Computed values

When ZrPtGe2 (space group Pmma) is calculated with LDA, the density is 10.69 g/cm³, the mean distance to the nearest neighbour is 2.637 Å, the lattice constant a is 7.512 Å, the lattice constant b is 3.710 Å, the lattice constant c is 4.811 Å and the mean distance from Ge to its 8 nearest neighbours is 2.722 Å.
When TaNb3Si4C8 (space group I-4m2) is calculated with PBEsol, the density is 5.669 g/cm³, the mean distance to the nearest neighbour is 1.960 Å, the lattice constant a is 6.392 Å, the lattice constant c is 9.579 Å, the mean distance from Nb to its 4 nearest neighbours is 2.077 Å and the mean distance from Ta to its 4 nearest neighbours is 2.073 Å.
We ran r2SCAN on TiV2W3N6 (space group Imm2) and found that its density is 11.37 g/cm³, its mean distance to the nearest neighbour is 2.122 Å, its lattice constant a is 5.514 Å, its lattice constant b is 8.498 Å, its lattice constant c is 4.896 Å and its mean distance from V to its 6 nearest neighbours is 2.134 Å.
We ran PBEsol on YLuScAlO6 (space group R3) and found that its density is 6.094 g/cm³, its mean distance to the nearest neighbour is 2.009 Å, its lattice constant a is 5.402 Å, its lattice constant c is 13.96 Å, its mean distance from Sc to its 6 nearest neighbours is 2.152 Å and its mean distance from Al to its 6 nearest neighbours is 1.958 Å.
We ran PBEsol on Zn4Te3S (space group P-43m) and found that its density is 5.487 g/cm³, its mean distance to the nearest neighbour is 2.471 Å, its lattice constant a is 5.893 Å and its mean distance from Te to its 4 nearest neighbours is 2.612 Å.
When SnGe2Si5 (space group Cm) is calculated with PBEsol, the density is 3.761 g/cm³, the mean distance to the nearest neighbour is 2.392 Å, the mean distance from Sn to its 4 nearest neighbours is 2.555 Å and the mean distance from Ge to its 4 nearest neighbours is 2.443 Å.
When Zn6Te4SSe (space group P-4m2) is calculated with PBEsol, the density is 5.524 g/cm³, the mean distance to the nearest neighbour is 2.521 Å, the lattice constant a is 4.169 Å, the lattice constant c is 17.53 Å, the mean distance from S to its 4 nearest neighbours is 2.401 Å and the mean distance from Te to its 4 nearest neighbours is 2.602 Å.
When TaNbSi2C4 (space group P-42m) is calculated with PBEsol, the density is 6.413 g/cm³, the mean distance to the nearest neighbour is 1.962 Å, the mean distance from Nb to its 4 nearest neighbours is 2.077 Å and the mean distance from Ta to its 4 nearest neighbours is 2.074 Å.